Calculated properties

When orthorhombic Au₂MgO₁₆S₄ in Fdd2, #43 is calculated with r2SCAN, the ε(0) is 5.8.
When CsFeI3 in C2/c is calculated with r²SCAN+U+rVV10, the r.m.s. amplitude of vibration of iodine parallel to the a axis at 298 K is 0.153 Å, the rms displacement u_rms of I along [010] at T = 298 K is 0.157 Å and the rms displacement of I along c at 298 K is 0.173 Å.
We ran r2SCAN on orthorhombic ordered W₀.₅Mo₀.₅ in Cmmm, #65 (remark: without LO-TO splitting) and found that its highest optical phonon frequency at Γ is 252 1/cm.
We ran r²SCAN+rVV10 on cubic As₄K₈Ti in Fd3̄m, #227 and found that its K-projected mean phonon frequency is 108 1/cm, its Ti-projected mean phonon frequency is 225 1/cm and its As-projected mean phonon frequency is 116 1/cm.
We ran HSE06 + spin-orbit coupling on n-type carriers in orthorhombic CuInS₃Zr in Cmcm, #63 and found that its Seebeck coefficient at room temperature and a carrier concentration of 1e+18 cm⁻³ is -583 μV/K, its Seebeck coefficient at room temperature and a carrier concentration of 1e+19 cm⁻³ is -388 μV/K, its Seebeck coefficient at room temperature and a carrier concentration of 1e+20 cm⁻³ is -211 μV/K and its Seebeck coefficient at room temperature and a carrier concentration of 1e+21 cm⁻³ is -55 μV/K.
When monoclinic Al₂As₃In in Cc, #9 (at 600 kelvin) is calculated with r²SCAN+rVV10, the cubic force at classical thermal amplitudes (% of harmonic) is 24, the % of heat-carrying phonon scattering from 4ph processes is 19 and the percentage of κ_lat carried by phonon coherences is 2.
When trigonal MoS₃SeW in P3m1, #156 (at 300 kelvin) is calculated with r²SCAN+rVV10, the cubic force at classical thermal amplitudes (% of harmonic) is 12, the % of heat-carrying phonon scattering from 4ph processes is 3 and the percentage of κ_lat carried by phonon coherences is 0.00.
When orthorhombic AgNO₂ in Imm2, #44 is calculated with r²SCAN + spin-orbit coupling (remark: The undoped crystal's own electrons and holes change the coefficient by 10 μV/K or more up to 10¹⁸ per cm³ at 900 K, and the second set's often at heavier doping and lower temperature too. Those values hang on the gap, and on giving electrons and holes the same relaxation time. r2SCAN usually makes a gap too narrow. HSE06 gives these bands a gap of 2.65 eV), the thermopower S (undoped, a direction, 900 K) is -440 μV/K, the Sb (undoped, 900 K) is 864 μV/K and the intrinsic c-axis thermopower at 900 K is 138 μV/K.
When FeGe2 in I4/mcm (at 300 K) is calculated with r2SCAN, the Λ_median of heat-carrying phonons is 25 nm, the median group velocity of heat-carrying phonons is 3.0 km/s and the median phonon lifetime (heat-carrying modes) is 7.9 ps.
When cubic GePtTe in P2₁3, #198 is calculated with r2SCAN, the constant-volume specific heat capacity at 298 K is 0.180 J/g·K.
When Bi 4f in triclinic BiMnO₅V in P1̄, #2 (reference: bismuth, in space group 166) is calculated with r2SCAN, the binding energy relative to the valence band maximum is 158.47 eV, the BE shift is 1.47 eV, the core-level shift in the initial-state approximation is 0.24 eV and the final-state contribution to the CLS is 1.23 eV.
When monoclinic Ca₂NiO₆Pt in P2₁/c, #14 (at 600 kelvin) is calculated with r²SCAN+U, the ω at 50% κph accumulation (100 nm grains) is 70 1/cm and the ω at 90% κph accumulation (100 nm grains) is 222 1/cm.
When orthorhombic BaMgO₇Te₂ in Ama2, #40 is calculated with r2SCAN, the minimum Te–O interatomic distance is 1.85 Å, the minimum Mg–O interatomic distance is 2.01 Å and the minimum Ba–O interatomic distance is 2.80 Å.
When rhombohedral Ba₄Nb₂O₁₂Te in R3m, #160 is calculated with r2SCAN, the elastic stiffness C11 is 218 GPa, the elastic stiffness C12 is 75.3 GPa, the elastic stiffness C13 is 60.3 GPa, the elastic stiffness C33 is 166 GPa, the elastic stiffness C44 is 47.3 GPa and the elastic stiffness C14 is 18.2 GPa.
We ran r2SCAN on VNiSi in Pnma and found that its r.m.s. amplitude of vibration of silicon parallel to the a axis at 298 K is 0.065 Å, its rms displacement u_rms of Si along [010] at T = 298 K is 0.061 Å and its rms displacement of Si along c at 298 K is 0.064 Å.
When monoclinic CaCuMnTe₃ in P2₁/m, #11 (at 300 kelvin) is calculated with r²SCAN+rVV10 (remark: metallic, and in good metals electrons carry most of the heat; the lattice part leaves out scattering by electrons, so may be too high), the lattice thermal conductivity along the a axis is 0.70 W/(m K), the κL,b is 1.6 W/(m K) and the c-axis lattice thermal conductivity is 0.76 W/(m K).
When orthorhombic BaO₂ in Pnma, #62 is calculated with r2SCAN, the highest polar longitudinal optical phonon frequency is 931 1/cm.
We ran r2SCAN on La2HfO5 in Cmcm and found that its ε(0) is 15.2.
We ran r²SCAN+U and HSE06 on tetragonal Cs₂F₆KMn in I4/mmm, #139 and found that its ε(0) is 6.9.
When vuagnatite (AlCaHO₅Si) is calculated with r2SCAN, the elastic stiffness C11 is 280 GPa, the elastic stiffness C12 is 59.9 GPa, the elastic stiffness C13 is 89.4 GPa, the elastic stiffness C22 is 248 GPa, the elastic stiffness C23 is 84.9 GPa and the elastic stiffness C33 is 346 GPa.
When n-type carriers in monoclinic NOS₂Y₃ in C2/m, #12 is calculated with HSE06 + spin-orbit coupling, the Seebeck coefficient at 900 K and a carrier concentration of 1e+18 cm⁻³ is -686 μV/K, the Seebeck coefficient at 900 K and a carrier concentration of 1e+19 cm⁻³ is -488 μV/K, the Seebeck coefficient at 900 K and a carrier concentration of 1e+20 cm⁻³ is -291 μV/K and the Seebeck coefficient at 900 K and a carrier concentration of 1e+21 cm⁻³ is -117 μV/K.
When rhombohedral BiS₃Sc in R3c, #161 is calculated with r²SCAN + spin-orbit coupling (remark: The undoped crystal's own electrons and holes change the coefficient by 10 μV/K or more up to 10¹⁸ per cm³ at 900 K, and the second set's often at heavier doping and lower temperature too. Those values hang on the gap, and on giving electrons and holes the same relaxation time. r2SCAN usually makes a gap too narrow. HSE06 gives these bands a gap of 1.61 eV), the intrinsic Seebeck coefficient at 600 K with DOS scattering is -299 μV/K and the intrinsic Seebeck coefficient at 900 K with DOS scattering is -117 μV/K.
When orthorhombic CuV₃ in Cmmm, #65 is calculated with r2SCAN, the plasma frequency along the a axis is 5.7 eV, the Drude plasma frequency along b is 5.5 eV and the ħω_p,c is 4.5 eV.
We ran r²SCAN+rVV10 on CdIn4As4S in R3m (at 300 K) and found that its frequency below which phonons contribute 50% of κL is 33 1/cm and its frequency below which phonons contribute 90% of κL is 73 1/cm.